r2SCAN+rVV10 predicts that tetragonal lanthanum copper oxysulfide (001) on an anti-Ruddlesden-Popper Ca$_4$P$_2$O(001) substrate has a work of separation of 1.77 J/m², a shortest distance across of 2.18 Å and an interface dipole of 0.98 eV.
r2SCAN+rVV10 gives bcc tungsten(100) on a tetragonal TiAlN$_2$(001) [rock salt (100)] substrate a work of separation of 3.89 J/m², a shortest distance across of 2.27 Å and a contact potential of 2.54 eV.
r2SCAN+rVV10 predicts that P4/nmm SnO(001) on Pnma CaMnO3(010) has a work of separation of 0.90 J/m², a shortest distance across of 2.65 Å and an interface dipole of -2.37 eV.
r2SCAN+rVV10 predicts that the iridium(111)/rock salt-type titanium nitride (001) interface has a work of separation of 3.00 J/m², a work of adhesion (at most twice the metal's surface energy) of 3.00 J/m², a contact angle of 88 degrees and a spacing of 2.23 Å.